Simulation summary

Compound & System & Method & Remark & per-cell infrared absorption intensity for light polarized normal to the surface [km/mol] \\
\hline
bare Ir(111) surface & band of the symmetric C-H stretch of CH3 bonded to N (5 modes per cell) at the reacting site after the step Ti(NMe2)4 → Ti(NMe2)3* + NMe2*, 1.0 nm² cell & r2SCAN+rVV10 & not checked against measurements; the product may have lower forms & 110 \\